DFT results

Sr₂NiPd₄Sb₃ in P4̄m2 was studied in r²SCAN, where its net magnetic moment μ equals 0.00 μ_B/atom.
Within r²SCAN, La5CoGe2 in Pbam is found to have a number of electrons in occupied 4s states per Ge atom of 1.4, an occupied Ge 4s band centre relative to E_F of -7.74 eV, a number of electrons in occupied 4p states per Ge atom of 3.0 and an occupied Ge 4p band centre relative to E_F of -1.56 eV.
YVPt₆ in P4/mmm was studied in r²SCAN, where its resistivity × MFP, worst axis equals 36.6 ×10⁻¹⁶ Ω m².
Within r²SCAN, K2W3O9(TeO3) in P21/c is found to have an effective electron mass at 7° to the c direction of 1.1 m₀ and an effective electron mass at 7° to the a* axis of 3.7 m₀.